First-principles data

At the PET-OMat-S (machine-learned potential) level, the Cd$_{Al}$ defect in Y$_3$CuAl$_3$Si$_2$ (P31m) (on 1 of 9 sublattice sites) shows a substitution energy of 0.41 eV.
At the r²SCAN level, the neutral V$_{P}$ defect (4-fold site) in BaYMn$_4$P$_4$ (P4/mmm) (relative to the pure elements, supercell of 40 atoms) shows a defect formation energy of 3.29 eV.
According to HSE12, a (101)-oriented film of CoAu$_5$ (roughly 11 Å in thickness, corresponding to a {331} face of the cubic parent) has a work function of 4.87 eV.
At the MS-B86bl level, PbFe$_2$HfO$_6$(010) surface (Pmn2$_1$) (11.1 Å thin film) (remark: not the ground state; doubtful: it includes the strain energy of another functional's geometry) shows a surface energy of 0.42 J/m².